Simulation summary

formula, symmetry, case, method, ionization potential (IP) [eV], lab value
cristobalite SiO2, "P4_12_12, tetragonal", "(100) face, 7.4 Å thick film", PBE, 7.99, SiO2 (amorphous): ionisation energy = 9.4 eV